First-principles data

4H-carborundum [P6<sub>3</sub>mc], Ti interstitial (Ti<sub>i</sub>), in its lowest form at each charge | DD-r2SCAN (remark: not checked against measurements) | relaxation volume (charge +1, Fermi level at the valence band top): 12.4 Å³ | relaxation volume (charge +1, Fermi level at the conduction band bottom): 12.9 Å³ | slope of the formation energy with tensile biaxial strain in the (001) plane (charge +1, Fermi level at the valence band top): -458 meV/% | slope of the formation energy with tensile strain under uniaxial stress along [100] (charge +1, Fermi level at the valence band top): -183 meV/%